First-principles data

With r²SCAN+rVV10 with HSE06 band edges, we obtain for hexagonal MoTe2(0001) with a ZnCl2(010) overlayer a valence offset (film less substrate) of -3.87 eV and a conduction offset (film less substrate) of 0.492 eV.

With r²SCAN+rVV10 with HSE06 band edges, we obtain for cubic CdS(110) with a BaF2(110) overlayer a valence offset (film less substrate) of -3.54 eV and a conduction offset (film less substrate) of 3.18 eV.

With r²SCAN+rVV10 with HSE06 band edges, we obtain for hexagonal GaN(11-20) with a CaF2(110) overlayer, coincidence cell 3 a valence offset (film less substrate) of -4.27 eV and a conduction offset (film less substrate) of 2.02 eV.

With r²SCAN+rVV10 with HSE06 band edges, we obtain for KCl(100) with a MgCN2(01-12) overlayer a valence offset (film less substrate) of 1.54 eV and a conduction offset (film less substrate) of -0.0277 eV.

Calculations on La3TaO7(100) with a Gd3NbO7(010) overlayer with r²SCAN+rVV10 with HSE06 band edges (remark: 4f levels left out) yield a valence offset (film less substrate) of 0.0630 eV and a conduction offset (film less substrate) of -0.605 eV.

Calculations on GaP(110) with a BaZrN2(001) overlayer with r²SCAN+rVV10 with HSE06 band edges yield a valence offset (film less substrate) of 1.23 eV and a conduction offset (film less substrate) of 0.999 eV.

With r²SCAN+rVV10 with HSE06 band edges, we obtain for I-42m Cu2ZnGeS4(001) on Fm-3m KBr(100) a valence offset (film less substrate) of 2.00 eV and a conduction offset (film less substrate) of -1.86 eV.

With r²SCAN+rVV10 with HSE06 band edges, we obtain for KH(110) with a TiO2(112) (I4_1/amd) overlayer a valence offset (film less substrate) of -2.19 eV and a conduction offset (film less substrate) of -3.10 eV.

Calculations on GaAs(110) with a MnSe(100) overlayer, coincidence cell 2 with r²SCAN+rVV10 with HSE06 band edges yield a valence offset (film less substrate) of -0.454 eV and a conduction offset (film less substrate) of 0.437 eV.

Calculations on Pnma TaVO5(010) on I41/amd ZrSiO4(100) with r²SCAN+rVV10 with HSE06 band edges yield a valence offset (film less substrate) of -0.366 eV and a conduction offset (film less substrate) of -3.36 eV.

Calculations on InAs(110) with an AlTaO4(010) overlayer with r²SCAN+rVV10 with HSE06 band edges yield a valence offset (film less substrate) of -2.55 eV and a conduction offset (film less substrate) of 2.15 eV.

Calculations on P-43m Cu3VS4(110) on C2/m Zn2V2O7(021) with r²SCAN+rVV10 with HSE06 band edges yield a valence offset (film less substrate) of 2.59 eV and a conduction offset (film less substrate) of 1.14 eV.